As measured, MnTiO3 (R-3) has a refractive index of 2.21 (pyrophanite, single crystal, at 589 nm, along c, relative to air) and a size of the birefringence of 0.27 (pyrophanite, at 589 nm). Calculations on pyrophanite (MnTiO3) (R-3) (gap: HSE06, wavelength: 589, thickness: 500) with r²SCAN+U with independent particles and HSE06's gap, at long wavelengths yield a zero-frequency IPA refractive index n(0) of 2.25 and a Δn(ω→0) in the IPA of 0.115.
With r²SCAN with independent particles and HSE06's gap, at long wavelengths, we obtain for calcium magnesium nitride (CaMg2N2) (P-3m1, #164) (gap: HSE06, wavelength: 589, thickness: 500) a zero-frequency IPA refractive index n(0) of 2.20 and a Δn(ω→0) in the IPA of 0.085.
In experiments on GeSe2 (phase not stated), the refractive index is 3.32 (at 589 nm, greatest principal value). Calculations on germanium(IV) selenide (GeSe2) (P4_2/nmc, #137) (gap: HSE06, wavelength: 589, thickness: 500) with r²SCAN with independent particles and HSE06's gap, at long wavelengths yield a zero-frequency IPA refractive index n(0) of 2.80 and a Δn(ω→0) in the IPA of 0.093.
In the lab, AgGaSe2 (I-42d) shows a refractive index of 2.57 (chalcopyrite) and a size of the birefringence of 0.033 (at 10600 nm). With r²SCAN with independent particles and HSE06's gap, at long wavelengths, we obtain for chalcopyrite silver selenogallate (gap: HSE06, wavelength: 589, thickness: 500) a zero-frequency IPA refractive index n(0) of 2.68 and a Δn(ω→0) in the IPA of 0.037.
With r²SCAN with independent particles and HSE06's gap, at long wavelengths, we obtain for Sr14Sn3As12 (R3) (gap: HSE06, wavelength: 589, thickness: 500) a zero-frequency IPA refractive index n(0) of 3.06 and a Δn(ω→0) in the IPA of 0.097.
Calculations on kanonaite (MnAlSiO5) (gap: HSE06, wavelength: 589, thickness: 500) with r²SCAN+U with independent particles and HSE06's gap, at long wavelengths yield a zero-frequency IPA refractive index n(0) of 1.74 and a Δn(ω→0) in the IPA of 0.118.
With r²SCAN with independent particles and HSE06's gap, at long wavelengths, we obtain for Ga1 N1 O2 Zn2 (P6_3mc, #186) (gap: HSE06, wavelength: 589, thickness: 500) a zero-frequency IPA refractive index n(0) of 2.05 and a Δn(ω→0) in the IPA of 0.011.
With r²SCAN with independent particles and HSE06's gap, at long wavelengths, we obtain for Ga7 Sb1 Se20 (Cm, #8) (gap: HSE06, wavelength: 589, thickness: 500) a zero-frequency IPA refractive index n(0) of 3.27 and a Δn(ω→0) in the IPA of 0.788.
With r²SCAN with independent particles and HSE06's gap, at long wavelengths, we obtain for As4 Ga2 Si1 Zn1 (I-42m, #121) (gap: HSE06, wavelength: 589, thickness: 500) a zero-frequency IPA refractive index n(0) of 3.23 and a Δn(ω→0) in the IPA of 0.015.
With r²SCAN with independent particles and HSE06's gap, at long wavelengths, we obtain for Cd7 Cu16 S32 Si8 Zn1 (Cm, #8) (gap: HSE06, wavelength: 589, thickness: 500) a zero-frequency IPA refractive index n(0) of 2.46 and a Δn(ω→0) in the IPA of 0.051.
With r²SCAN with independent particles and HSE06's gap, at long wavelengths, we obtain for Ca1 P2 Si1 (P4_12_12, #92) (gap: HSE06, wavelength: 589, thickness: 500) a zero-frequency IPA refractive index n(0) of 2.92 and a Δn(ω→0) in the IPA of 0.029.
Calculations on lithium cobalt orthosilicate (Li2CoSiO4) (Pmn2_1, #31) (gap: HSE06, wavelength: 589, thickness: 500) with r²SCAN+U with independent particles and HSE06's gap, at long wavelengths yield a zero-frequency IPA refractive index n(0) of 1.68 and a Δn(ω→0) in the IPA of 0.023.
Calculations on strontium zincate (SrZnO2) (Pnma, #62) (gap: HSE06, wavelength: 589, thickness: 500) with r²SCAN with independent particles and HSE06's gap, at long wavelengths yield a zero-frequency IPA refractive index n(0) of 1.90 and a Δn(ω→0) in the IPA of 0.040.
With r²SCAN with independent particles and r²SCANh's gap, at long wavelengths, we obtain for Al4 Cu4 O32 S7 Te1 (Cm, #8) (gap: own, wavelength: 589, thickness: 500) a zero-frequency IPA refractive index n(0) of 1.68 and a Δn(ω→0) in the IPA of 0.031.
With r²SCAN with independent particles and HSE06's gap, at long wavelengths, we obtain for spinel ZnIn2O4 (Fd-3m) (gap: HSE06, wavelength: 589, thickness: 500) a zero-frequency IPA refractive index n(0) of 1.97 and a Δn(ω→0) in the IPA of 0.000.
With r²SCAN with independent particles and HSE06's gap, at long wavelengths, we obtain for Cu8 Ga7 In1 O16 (P1, #1) (gap: HSE06, wavelength: 589, thickness: 500) a zero-frequency IPA refractive index n(0) of 2.36 and a Δn(ω→0) in the IPA of 0.256.